## Ge-substituted Pbca ZrO2 (antipolar orthorhombic), Ge/(all cations) = 6.25%, epitaxial constraint: polar phase (111), biaxial strain -1%, orientation of lowest energy for this phase, 1 SQS, Zr30Ge2O64
DFT (r2SCAN) results
remark: not checked against measurements
ΔE relative to the polar Pca2_1 film: 14.4 meV per formula unit

## monoclinic (P21/c) HfO2, clamped to the polar phase's (011) plane at -2% biaxial strain, in its own lowest orientation
DFT (r2SCAN) results
remark: not checked against measurements
ΔE relative to the polar Pca2_1 film: -58.7 meV per formula unit